DFT results

Compound  Symmetry  System  Method  Remark  Surface energy σ [J m⁻²]
Cu$_2$SiO$_3$  Cmc2$_1$  (110) surface plane, 14.0 Å thin film  GGA-PBEsol  -  0.59
NaRbSe  P4/nmm  (100) surface plane, 7.2 Å thin film  PBEsol+D3(BJ)  doubtful: it includes the strain energy of another functional's geometry  0.55
tetragonal double perovskite WZnSr$_2$O$_6$  -  (100) surface plane, 11.1 Å thin film  HSE06 hybrid DFT  -  1.04
HfIn$_2$O$_5$  Cmcm  (001) surface plane, 10.7 Å thin film  GGA-PBEsol  -  1.09